DFT results

Fe₂Tl₃Br₂Cl₇ [No. 8]
functional: r²SCAN+U+rVV10
ρ: 5.20 g/cm^3

SmRh2Ga7 [I4/mmm]
functional: r2SCAN
ρ: 7.77 g/cm^3
formation energy with respect to competing phases: 85 meV atom⁻¹
electronic DOS g(EF): 0.49 per eV per atom

OsTiSi [No. 189]
functional: r2SCAN
ρ: 10.28 g/cm^3
formation energy with respect to competing phases: 49 meV atom⁻¹
E_coh: 6.62 eV per atom
electronic DOS g(EF): 0.59 per eV per atom

Er3Ni2Al2Si2 [Amm2]
functional: r2SCAN
ρ: 7.17 g/cm^3
formation energy with respect to competing phases: 118 meV atom⁻¹
electronic DOS g(EF): 0.57 per eV per atom

AuCu3-type UGe3 [Pm-3m]
functional: PBE
ρ: 10.20 g/cm^3
formation energy with respect to competing phases: -123 meV atom⁻¹
E_coh: 4.69 eV per atom
electronic DOS g(EF): 1.00 per eV per atom
experiment: density = 10.245 g/cm³ (Cu3Au type, X-ray)

VRhO₄H [No. 10]
functional: r2SCAN
ρ: 5.87 g/cm^3
formation energy with respect to competing phases: 72 meV atom⁻¹
E_coh: 5.04 eV per atom
electronic DOS g(EF): 0.21 per eV per atom

BaSrSi2O6 [P21]
functional: r2SCAN
ρ: 4.14 g/cm^3
formation energy with respect to competing phases: 30 meV atom⁻¹
E_coh: 6.25 eV per atom

Ga₂TeS₂ [No. 109]
functional: r2SCAN
ρ: 4.22 g/cm^3
formation energy with respect to competing phases: -22 meV atom⁻¹
E_coh: 3.47 eV per atom

RuFeSr₂O₆ [No. 2]
functional: r2SCAN
ρ: 5.77 g/cm^3
formation energy with respect to competing phases: 53 meV atom⁻¹
E_coh: 5.33 eV per atom

Li2FeO3 [C2/m]
functional: r²SCAN+U
ρ: 3.84 g/cm^3
formation energy with respect to competing phases: 8 meV atom⁻¹

Cr₃FeS₆ [No. 2]
functional: r2SCAN
ρ: 3.69 g/cm^3
formation energy with respect to competing phases: 25 meV atom⁻¹
E_coh: 4.19 eV per atom

KAuF4 [I4/mcm], no spin
functional: r2SCAN
ρ: 5.07 g/cm^3
E_coh: 3.26 eV per atom
experiment: KAuF4 (KBrF4 type, I4/mcm): density = 5.07 g/cm³ (powder, X-ray density)